Computed values

Q: What does r²SCAN+D3(BJ) give for HfZr2O6 (Cm)?
A: The static dielectric constant is 21.3.

Q: What does r²SCAN+D4 give for SrO3 (Aea2) (shear strain of +3% between the [100] and [010] directions)?
A: The static dielectric constant is 8.9.

Q: What does PBEsol give for ordered ZnS0.25Se0.25Te0.5 (Amm2) (remark: doubtful)?
A: The static dielectric constant is 11.1.

Q: What does r²SCAN give for Ra3SrCa2Se3Te3 (Cm)?
A: The static dielectric constant is 12.2.

Task: estimate the PBEsol result for BeHgS2 (Pmn21) (remark: doubtful).
Answer: static dielectric constant 13.3

Q: What does PBEsol give for ordered MgS0.2Te0.8 (Imm2)?
A: The static dielectric constant is 8.0.

Task: estimate the PBEsol result for MgIn2SnN4 (I-42m) (in the unit cell of MgGa2SnN4) (remark: doubtful).
Answer: static dielectric constant 10.2

Task: estimate the PBEsol result for KLiPdCl6 (P312).
Answer: static dielectric constant 6.4

Q: What does r²SCAN give for ordered Cs2.5Rb0.5AuBr2 (C2)?
A: The static dielectric constant is 5.5.

Task: estimate the GAM result for Ca4BiTe2Br (I4/mmm) (remark: doubtful).
Answer: static dielectric constant 18.8

Q: What does r²SCAN give for In2AlPAs2 (Cm) (remark: doubtful)?
A: The static dielectric constant is 12.6.

Task: estimate the r²SCAN result for HfCl4 (I41/amd).
Answer: static dielectric constant 20.7